DFT results

Sc25Cd2N27 (space group #71), near configuration; BEEF-vdW; near-Fermi-level density of states (DOS, window half-width ≈ 0.4 eV): 0.212 states/eV per atom
MgVCo2 (space group #123), neutral Vac_{V}, 32-atom supercell; r2SCAN+rVV10 (remark: doubtful); near-Fermi-level density of states (DOS, window half-width ≈ 0.4 eV): 0.682 states/eV per atom; near-E_F spin polarization: -1.80 %; net μ_spin per cell: 7.607 μ_B; largest atomic spin magnetic moment: 0.996 μ_B